DFT results

At the SevenNet-l3i5 (machine-learned potential) level, Ba₂SO (Cc, #9) shows a total energy with respect to the Pnnm-ordered phase of -11.47 meV/atom.

According to DFT-LDA, MnAg₃Se₄ (I4̄2m, #121) (ferromagnetically ordered) has a density of states within about 0.4 eV of the Fermi energy of 0.474 states/eV per atom, a spin polarization near the Fermi level of 52.21 % and a highest spin moment of any atom of 2.349 μB.